{"compound": "monoclinic ZrO2", "space_group": "P21/c", "system": "Al on Zr's site next to C on O's site, charge 0, spin 1/2, on the O site with 3 Zr at a mean 2.09 Å, about C1 symmetry, nucleus: Zr with 7 O at 2.06 to 2.29 Å and 1 C at 2.78 Å, 2.78 Å from the atom with the most spin", "method": "r2SCAN on HSE06 geometries", "remark": "this charge is never the stable one; the isotropic part is numerically unsure by about 3 MHz; the isotropic part lacks core polarization; in a test radical the isotropic part was over 25% off the all-electron value", "isotropic ⁹¹Zr hyperfine coupling a [MHz]": 12.6}
{"compound": "the reaction Si2H6* → SiH3SiH2* + H* on Si-terminated tetragonal MoSi2(112) precovered with 3.6 (Cp) per nm²", "system": "1.65 nm² cell", "method": "rev-vdW-DF2", "remark": "this method missed its lab check on clean surfaces' barriers; the layer rearranges into a higher form than its reference, and a lower one may exist; the search may have missed a lower arrangement of the layer", "activation barrier from the adsorbed reactant [eV]": 1.14, "reverse activation barrier from the separately adsorbed products [eV]": 1.04, "energy of the transition state relative to the gas-phase reactant [eV]": 0.81}
{"compound": "A-type lanthanum oxide", "system": "Cu_La, charge +1, spin 1/2, about C1 symmetry, nucleus: La with 7 O at 2.29 to 2.70 Å, 2.68 Å from the atom with the most spin", "method": "PBEsol on HSE06 geometries", "remark": "a lower, rearranged state exists", "net spin on the atom (in its Voronoi cell) [electrons]": 0.010}
{"compound": "Ru(0001), with a quarter layer of O in hcp hollows (2×2)", "system": "band of the Ru-C stretch of CH bonded to two C and Ru (mixed with the skeletal bend at CH bonded to two C and Ru; one mode per cell) at the reacting site after the step RuCp2 → Ru(C5H5)* + C5H5*, 1.0 nm² cell", "method": "PBEsol", "remark": "not checked against measurements; the product may have lower forms", "infrared intensity (per cell, field normal to the surface) [km/mol]": 0.0}
{"compound": "Fe6 cluster adsorbed on monolayer WS2", "system": "lowest flat-lying form", "method": "r2SCAN+rVV10", "remark": "the flat form isn't level", "shortest Fe-Fe distance within the cluster [Å]": 2.29, "shortest distance to a surface S atom [Å]": 2.13, "net Bader charge on the cluster [e]": 1.40, "net Hirshfeld spin moment on the cluster [μB]": 18.2, "adhesion energy against the free cluster frozen in this shape (positive if bound) [eV]": 3.75}
{"compound": "polar Pca2₁ Hf0.5Zr0.5O2 with anion-site N at 3.12% and charge-compensating O vacancies at 1.56% of the O sites", "system": "(111) film at +2% biaxial strain, one quasi-random Hf16Zr16O61N2 cell, lowest unconstrained path found for polarization reversal in 32 formula units", "method": "HSE06 on r2SCAN+rVV10 geometries", "computed band gap (at the transition state) [eV]": 4.8}
{"compound": "a-In-Ga-O (cation ratio In:Ga = 2:1)", "system": "In atom (neighbours O at 2.09, 2.10, 2.12, 2.17 and 2.25 Å; nearest metal Ga at 3.03 Å; 2.55 Å from the defect) at an O vacancy (charge +2; the missing O was bonded to 3 In; nearest metals In at 2.3 Å, In at 2.6 Å, Ga at 2.9 Å, In at 3.3 Å and Ga at 3.4 Å)", "method": "HSE06 ΔSCF on r2SCAN geometries", "remark": "not checked against measurements; a learned potential made the glass; without the cell's charged background, about 0.2 eV higher per unit of positive charge", "core-level In 3d binding-energy shift (relative to its element's mean in the defect-free film) [eV]": 0.27}
{"compound": "CoSi2", "space_group": "Fm-3m", "system": "B migration by the interstitial mechanism, at rest B takes a site of Co and pushes that atom out", "method": "PBEsol + harmonic transition-state theory on rescaled r2SCAN geometries and vibrations", "remark": "not checked against measurements; the lowest interstitial has a host atom off its site, which may take a high barrier to reach; in the undisturbed crystal it would dissolve less, bind to vacancies much more strongly and perhaps move faster; reaching this path from the most stable site may cost more", "log10 of the diffusivity in m²/s (100 °C)": -39.2, "log10 of the diffusivity in m²/s (400 °C)": -24.6, "log10 of the diffusivity in m²/s (800 °C)": -17.8, "activation energy of diffusion (Arrhenius slope at 400 °C) [eV]": 2.43, "log10 of the diffusion prefactor D0 in m²/s (400 °C)": -6.3}
{"compound": "alpha-arsenic triselenide", "system": "Cd_As, on the 4e site with 3 Se neighbours at a mean 2.42 Å", "method": "HSE06", "remark": "a charge may not be stable; not checked against measurements", "highest stable charge [e]": 3}
{"compound": "the reaction Co(CO)3(NO)(g) + 3/2 O2(g) → Co(s) + 3 CO2(g) + NO(g)", "method": "ωB97M(2) with measured sublimation enthalpies", "remark": "the same calculation in ωB97M-V missed its lab check", "reaction enthalpy at 298 K [eV]": -4.44}
{"compound": "bare RuAl(110)", "system": "ordered monolayer of the phosphonic acid C4H11O3P (R-PO(OH)2 → RPO3H* + ½ H2, R = butyl), 3.99 molecules per nm², 1 per cell", "method": "optB88-vdW on rev-vdW-DF2 geometries", "remark": "this kind of calculation missed its lab check; r2SCAN+rVV10's magnetism here may be an artefact; such changes were mostly too negative; noisy by about 0.05 eV", "change in work function on coating [eV]": -1.02}
{"compound": "free-standing (001) slab of polar orthorhombic (Pca21) Hf0.5Zr0.5O2 with 6 cation layers", "system": "polar axis c, Hf and Zr in alternate planes, 1×2 cell, with 2 × (OH⁻ added on the positive face and H⁺ added on the negative face), doped with 1 La for Hf and 1 F for O per 53 Å² cell, dopants in the outermost cation layer at the polarization's positive face", "method": "LDA on r2SCAN+rVV10 geometries", "remark": "not checked against measurements; sensitive to the arrangement of H", "change on doping in the vacuum-level step (polarization's positive face minus polarization's negative face) [eV]": 0.10}
{"compound": "gas-phase insertion TaH3Cp2 + SiHCl → TaH2(SiH2Cl)Cp2", "method": "transition-state theory with Eckart tunneling on PBE0-D3(BJ)//ωB97X-D3(BJ)", "remark": "the same calculation in ωB97M-V missed its lab check on rates; in ωB97M-V at 300 °C it's limited by collisions, so only an upper bound; overstated, as the saddle lies below the reactants; may be far slower at low pressure", "log10 of the rate constant in cm³ molecule⁻¹ s⁻¹ (100 °C, high-pressure limit)": -9.5, "log10 of the rate constant in cm³ molecule⁻¹ s⁻¹ (200 °C, high-pressure limit)": -9.5, "log10 of the rate constant in cm³ molecule⁻¹ s⁻¹ (300 °C, high-pressure limit)": -9.4, "log10 of the rate constant in cm³ molecule⁻¹ s⁻¹ (400 °C, high-pressure limit)": -9.4}
{"compound": "Ba-substituted Ruddlesden-Popper Sr4Ti3O10 (2 Ba on Sr sites per 2 f.u.)", "system": "lowest arrangement found, stress-free, space group Cm, the ideal Ruddlesden-Popper cell's axes a ≤ b", "method": "PBEsol", "remark": "not checked against measurements", "lattice constant a [Å]": 3.916, "lattice constant b [Å]": 3.916, "lattice constant c [Å]": 28.147, "volume per formula unit [Å³]": 215.87, "mean bond angle at the anions that join octahedra [degrees]": 178.0}
{"compound": "MoO2I2 adsorbed on Si-precovered Mo(321) with 5.4 Si atoms per nm²", "system": "1.11 nm² cell", "method": "RPBE//rev-vdW-DF2", "remark": "the same calculation in rev-vdW-DF2 missed its lab check on clean surfaces; it may split as it lands", "adsorption energy (negative if bound) [eV]": -2.27}
{"compound": "a-In-Zn-O (cation ratio In:Zn = 2:1)", "system": "Zn atom (with a share of the trapped electrons; neighbours O at 1.89, 1.90 and 2.01 Å; nearest metal In at 2.73 Å; 2.32 Å from the defect) at interstitial H (charge -1; as a hydroxyl; nearest metals Zn at 2.3 Å, Zn at 2.4 Å, Zn at 2.7 Å, In at 2.7 Å and In at 3.0 Å)", "method": "r2SCAN", "remark": "a learned potential made the glass; it may ionize in a larger cell; metals trap two of the electrons, and in HSE06 such forms are almost never as stable as charge +1", "gain of s electrons in the atom's sphere (relative to the same atom without the defect)": 0.06}
{"compound": "Ir(111) precovered with 3.7 N/nm², with cyclo[CCH2CH2CHCHCH2CH2CH] adsorbed", "system": "1.61 nm² cell", "method": "rev-vdW-DF2", "net Bader charge on the adsorbate [e]": -0.12, "work function change on adsorption [eV]": -0.82, "highest harmonic wavenumber of the adsorbate [cm-1]": 3000}
{"compound": "aqueous half-reaction [Cu(C6H6NO6)(H2O)2]⁻ + e⁻ ⇌ [Cu(C6H6NO6)(H2O)]²⁻ + H2O", "system": "ligand, in any protonation state: nitrilotriacetate", "method": "LC-ωPBE-D3(BJ)/SMD//B3LYP-D4 with no outer waters and a literature proton hydration energy", "remark": "the same calculation in ωB97M-V/SMD missed its lab check; the method's mean absolute error on like measurements is 0.44 V", "standard reduction potential vs SHE [V]": -0.34}
{"compound": "short-circuited TiN(111)/ZrO2(001)/TiN(111) capacitor with a polar Pca2_1 film and Ti-terminated electrodes", "system": "8 cation planes thick, rock-salt TiN strained to fit the film, abrupt single-domain model, polarization counted from cubic fluorite, with 1/2 O removed for each outermost cation at its top interface, polarized away from the top interface", "method": "PBEsol with a finer k-mesh on r2SCAN+rVV10 geometries", "remark": "the same calculation in HSE06 missed its lab check", "electron barrier (interface that the polarization points away from) [eV]": 0.69, "electron barrier (interface that the polarization points toward) [eV]": 0.55, "hole barrier (interface that the polarization points away from) [eV]": 3.19, "hole barrier (interface that the polarization points toward) [eV]": 3.33}
{"compound": "aqueous cleavage of the Ge-O bond of GeH2(GeH3)-OH (a cluster model of germanium) by acid hydrolysis with H3O⁺", "system": "3 further explicit waters, etchant at 1 mol/L, associative path", "method": "r2SCAN-D4/SMD//B3LYP-D4", "remark": "this method missed its lab check; the change with temperature is unreliable; rough, as its top isn't a saddle", "log10 of the Eyring rate per bond in s⁻¹ (80 °C, 1 mol/L of etchant)": 6.9, "log10 of the Eyring rate per bond in s⁻¹ (160 °C, 1 mol/L of etchant)": 6.5}
{"compound": "β-Si3N4(0001) functionalized with NH2 at 6.0/nm² and NH at 6.0/nm²", "system": "band of the N-H stretch of hydrogen-bonded NH bonded to two Si (one mode per cell) at the reacting site after the step N-H* + HfI4 → N-HfI3* + HI, 1.5 nm² cell", "method": "PBEsol", "remark": "the product may have lower forms", "mean length of the stretching bonds [Å]": 1.061}
{"compound": "Co(NO) adsorbed on the mixed aluminum/cobalt-terminated (110) face of CoAl already covered with 11.0 oxygen atoms per square nanometer", "system": "0.91 nm² cell", "method": "rev-vdW-DF2", "net Bader charge on the adsorbate [e]": 1.00, "work function change on adsorption [eV]": -0.99, "highest harmonic wavenumber of the adsorbate [cm-1]": 1874}
{"compound": "NiAl", "space_group": "Pm-3m", "system": "adsorbed atomic Cl on the (110) surface, unreconstructed, with the step along [1-11], on the vicinal (5 4 -1) surface with terraces 10.5 Å wide, one Cl per 9.9 Å of step, with Cl in the terrace's middle, bonded to 1 Ni of the terrace and 2 Al of the terrace", "method": "PBEsol", "remark": "not checked against measurements; on a coarse k-mesh; may be a saddle", "energy above its best site in the terrace's middle [eV]": 0.08}
{"compound": "galena (lead sulfide)", "space_group": "Fm-3m, no. 225", "system": "As_S", "method": "DD-RSH-CAM + a hydrogenic model with r2SCAN's band mass", "remark": "spin-orbit coupling matters here, and is left out; this method missed its lab check", "transition level above valence band (0/-1) [eV]": 0.00, "transition level below conduction band (0/-1) [eV]": 0.59}
{"compound": "O2 on the GaN(0001) surface with three Cl atoms per four top-layer Ga", "system": "coverage 0.95 per nm², intact", "method": "rev-vdW-DF2//r2SCAN+rVV10", "remark": "not checked against measurements; the slab has an unscreened polarization field", "adsorption energy (negative if bound) [eV]": -0.08}
{"compound": "solution-phase process SiF3(SiH(SiH3)2) + H2O → SiF3(OH) + SiH2(SiH3)2 (solvent: water)", "system": "undissociated molecules at 1 mol/L in pure water, no explicit solvent", "method": "ωB97M-V/C-PCM//B3LYP-D4", "remark": "checked against only a few measurements", "Gibbs energy of reaction at 25 °C [kJ/mol]": -116.3}
{"compound": "4H-silicon carbide", "system": "Mg_Si-Ti_Si associate, 4H polytype, charge -1, spin 1/2, on the quasi-cubic site of Si and the quasi-cubic site of Si, about C1 symmetry, nucleus: Si with 4 C at 1.85 to 1.88 Å, 1.85 Å from the atom with the most spin", "method": "PBEsol on HSE06 geometries", "net spin on the atom (in its Voronoi cell) [electrons]": 0.006}
{"compound": "Zn-Ti co-doped wurtzite AlN with 8.33% Zn and 8.33% Ti on the cation sites", "system": "(0001) film at +3% biaxial strain, one quasi-random Al40Zn4Ti4N48 cell, uniform polarization reversal through the layered hexagonal structure", "method": "PBEsol", "remark": "not checked against measurements", "switching barrier [meV per formula unit]": 132.0, "energy of the reversed state relative to the start, with the dopants left in place [meV per formula unit]": 1.9, "spontaneous polarization (half the charge switched along c) [μC/cm²]": 113.1}
{"compound": "amorphous In-Ga-Zn oxide (In:Ga:Zn = 10:1:1)", "system": "O atom (bonded to 4 In at 2.10 to 2.28 Å), defect-free, quenched sample 6", "method": "r2SCAN with semicore states", "remark": "such values missed their lab check; a learned potential made the glass", "quadrupole coupling C_Q of ¹⁷O [MHz]": -1.69}
{"compound": "OH-terminated α-cristobalite SiO2(101) with 4.9 single Si-OH groups per nm²", "system": "gain peak (mostly the Si-O stretch of O bonded to Hf and Si) in the infrared difference spectrum (after less before, reacting groups only, field normal to the surface, 20 cm-1 line width) of the step O-H* + HfCp(NMe2)3 → O-Hf(NMe2)3* + CpH, 1.6 nm² cell", "method": "r2SCAN+rVV10", "remark": "such values missed their lab check in r2SCAN+rVV10; the product may have lower forms", "harmonic wavenumber [cm-1]": 1074}
{"compound": "tantalum nitride", "space_group": "Fm-3m, no. 225", "system": "freestanding 1.91 nm thick membrane with (111) surface orientation, made, 15 atomic layers, both faces Ta-terminated", "method": "RPBE on rescaled r2SCAN geometries", "density of states at the Fermi level [states/(eV atom)]": 0.441}
{"compound": "hydrogenated amorphous carbon (a-C:H) with 36% H (modelled as C96H54)", "system": "one CO2 molecule, at one cell's bottleneck, in a ring of 23 C atoms, centred 1.52 Å from the nearest atom of the undisturbed glass, closest contact O to H 1.83 Å", "method": "transition-state theory on r2SCAN+rVV10", "remark": "not checked against measurements; the glass is a bond-switching model; for the intact gas, which may also react with the glass; uncertain by an order of magnitude or more; a real film may be far more permeable", "log10 of the permeability in mol/(m s Pa) (that cell's, dilute gas, 200 °C)": -37.2, "log10 of the permeability in mol/(m s Pa) (that cell's, dilute gas, 400 °C)": -30.7}